According to r²SCAN+rVV10, a freestanding HfO2 membrane with (100) faces and 6 cation layers, derived from the monoclinic P21/c polymorph (with 1 × (O replaced by 2 F) on each face per 27 Å² cell) (remark: not checked against measurements) has a surface energy γ (mean of both faces, relative to the crystal and free HF and H2O at 0 K) of 0.6 J m-2, an E − E_ref (ref.: bulk monoclinic P21/c with isolated HF and H2O at 0 K) of 180.5 meV per cation, a reaction energy ΔE_r of the pristine film with HF, releasing H2O, per O replaced by 2 F (negative if favourable) of -2.656 eV, a magnitude of the vacuum-level offset between the two faces of 0.00 eV and a change in ionization potential relative to the bare film (from the bulk VBM, averaged over both surfaces) of 1.17 eV.
According to r²SCAN+rVV10, the reaction Si-N + H2 → Si-H + H-N of one molecule with one Si-N bond in Si-rich hydrogenated amorphous silicon nitride (a-SiN:H, 13 at.% H, Si52N56H16 supercell) (at one 1.79 Å bond picked as typical, with the attacked Si bonded to 1 H, 2 N and 1 Si, and the leaving N to 3 Si at angles of 108° and 115° to the bond, in the product) (remark: the glass is a bond-switching model) has a partial charge of the attacked silicon from Bader analysis of 2.04 e, a net Bader charge on the departing N of -2.01 e, a Bader charge on the attacking H atom of the molecule of -0.65 e and a q_Bader(transferred H) of 0.46 e.
According to HSE06 ΔSCF on r²SCAN geometries, an In atom (neighbours O at 2.18, 2.18, 2.23, 2.25, 2.25 and 2.32 Å; nearest metal Ga at 3.05 Å; 2.59 Å from the defect) at interstitial H (charge +1; as a hydroxyl; nearest metals In at 2.6 Å, In at 2.6 Å, In at 2.7 Å, In at 3.1 Å and In at 3.3 Å) in amorphous In-Ga-Zn oxide (In:Ga:Zn = 3:1:2) (remark: not checked against measurements; a learned potential made the glass; without the cell's charged background, about 0.2 eV higher per unit of positive charge) has an E_B(In 3d) − ⟨E_B(In 3d, defect-free film)⟩ of 0.39 eV.
According to RPBE//rev-vdW-DF2, CH3C(O)2CHC(CH3)O* + O* -> CH3C(O)2CHC(CH2)O* + OH* on Ru (10-11) (remark: the barrier may be too low, as DFT didn't follow the whole path) has an activation energy relative to the separately adsorbed reactants of 1.32 eV.